Simulation summary

H_i in sphalerite (ZnS) (charge -1, C2v symmetry, local vibrational mode: the 3rd highest of 3, a bend or wag of H across its bonds to Zn and Zn) was studied in DFT-r2SCAN, where its harmonic frequency equals 830 cm⁻¹, its harmonic frequency calculated in the 64-atom host supercell with one k-point equals 837 cm⁻¹ and its harmonic vibrational frequency of the deuterated defect (H → D) equals 598 cm⁻¹.

Ga migration by the vacancy mechanism in TaN (P-62m) (on Ta's site, paired with a vacancy of Ta) was studied in optB86b-vdW on r2SCAN geometries (remark: not checked against measurements; activation energies built on it missed their lab check), where its migration barrier within the (001) plane equals 4.37 eV, its upper-bound activation energy for migration in three dimensions equals 5.23 eV and its highest saddle-point energy for solute jumps, relative to the most stable solute–vacancy pair equals 3.93 eV.

The reaction O-Zr(NMe2)3* + H2O → O-Zr(NMe2)2(OH)* + HNMe2 (co-reactant's ligand exchange; following O-H* + Zr(NMe2)4 → O-Zr(NMe2)3* + HNMe2; the grafted Zr is bonded to two O and one OH of the surface) on amorphous Ta2O5 with 4.7 OH per nm² (1.27 nm² cell) was studied in transition-state theory on r2SCAN+rVV10 (remark: this method missed its lab check on barriers; a higher saddle may lie on the way; one patch of a glass that a learned potential made; the reference surface relaxed to a lower form; the starting fragment isn't quite the equation's), where its log₁₀ of the first-order rate constant for reaction from the adsorbed state, in s⁻¹, at 300 °C equals 5.3 and its log₁₀ of the first-order rate constant for reaction from the adsorbed state, in s⁻¹, at 400 °C equals 6.3.

Within r2SCAN ΔSCF on r2SCAN+rVV10 geometries, a surface In atom (bonded to 5 O, and to 2 O of the adsorbate; 1.5 Å below the adsorbate-free surface's top heavy atom) beside reacted hexafluoroacetylacetone (enol) (split into C5HF6O2 (on In) and H (on O)) on fluorinated bixbyite In2O3(111) at a bridging F coverage of 3.4 nm⁻² (adsorption density 0.56 nm⁻²) (remark: its lab check passed, but had no case like this; its calibration, in a metal, may not carry over; other products may be lower) is found to have an EB(In 3d5/2) (adsorbate-free surface E_vac = 0, calibrated to one experimental line) of 450.56 eV.

Within r2SCAN on PBEsol geometries, Ta on Au's site at the 1/2⟨110⟩ 60° dislocation in Au (Fm-3m) (Burgers vector 1/2⟨110⟩, line along ⟨110⟩, glide plane (111), one defect per 8.7 Å of line) (remark: this method missed its lab check in other metals; only the best place tried, as it's hardly bound or is repelled) is found to have a binding energy to the dislocation (positive = attractive) of -0.05 eV.

Within rev-vdW-DF2 on r2SCAN+rVV10 geometries, one H2O molecule in GeSe glass (remark: not checked against measurements; a learned potential made the glass) is found to have a median over 5 cells of the minimum solution energy (relative to the free gas, negative if bound) of -0.46 eV.

Within HSE06 on r2SCAN geometries, an O atom (bonded to 1 In and 2 Ga; 3.21 Å from the defect) at an O vacancy (charge +2; the missing O was bonded to 2 Ga; nearest metals Ga at 2.2 Å, Ga at 2.7 Å, Ga at 2.9 Å, In at 3.4 Å and In at 3.5 Å) in amorphous indium gallium oxide with an atomic In:Ga ratio of 1:2 (remark: such values missed their lab check; a learned potential made the glass) is found to have a ¹⁷O quadrupolar coupling constant C_Q of 5.80 MHz.

Within DD-PBE0 on r2SCAN geometries, an Mg atom dissolved interstitially in amorphous Ta3N5 (total charge +2, sample mean over the set of cells) (remark: not checked against measurements; a learned potential made the glass) is found to have an Em for migration 10 Å away from the lowest-energy site of 3.18 eV.

The (V_O + Y_Zr) complex in ZrSiO4 (I41/amd) (lowest-energy configuration for each charge state) was studied in DD-r2SCAN (remark: not checked against measurements), where its V_rel (q = +1, EF = VBM) equals 7.7 Å^3, its Ω_rel for q = +1 with EF at the conduction-band minimum equals 12.0 Å^3, its change in formation energy per unit tensile biaxial strain in the (001) plane for charge state +1 with the Fermi level at the valence band maximum equals -123 meV/%, its minimum ∂E_form/∂ε over orientations, uniaxial tension along [100] with lateral relaxation, charge state +1, Fermi level at Ev equals -113 meV/% and its max. dE_f/dε over orientations (uniaxial stress ∥ [100], tensile ε > 0, q = +1, EF = E_VBM) equals -3 meV/%.

Within DFT-r2SCAN, Ag_Si in HfSiO4 (I41/amd) is found to have a shortest Ag–O separation, defect charge -2 of 1.93 angstrom, an off-center displacement of Ag (charge state -2) of 0.67 angstrom, a shortest Ag–O separation, defect charge -3 of 1.98 angstrom and an off-center displacement of Ag (charge state -3) of 0.86 angstrom.

Within HSE06-D3(BJ)//r2SCAN+rVV10 with a ωB97M-V cluster correction, the reaction O-H* + O-AlMe(OiPr)* → (O)2Al(OiPr)* + CH4 (later ligand exchange; following O-H* + AlMe2(OiPr) → O-AlMe(OiPr)* + CH4; the grafted Al is bonded to one O and one OH of the surface) on Si(100)-(2×1):OH,H (1 OH + 1 H per dimer, all OH on one side of the row) (1.18 nm² supercell) (remark: r2SCAN+rVV10 missed its lab check on barriers) is found to have an Ea of 0.98 eV and a backward barrier from an intermediate of 1.44 eV.

Within rev-vdW-DF2, adsorbed CH2NH on the Al/Cu-terminated (001) facet of the η2 phase of CuAl (lattice parameters a > c > b) (remark: this method missed its lab check) is found to have an adsorbate binding energy (negative = attractive) of -2.18 eV and a ΔE_form with CH4, NH3 and H2 gases as the energy reference of 0.22 eV.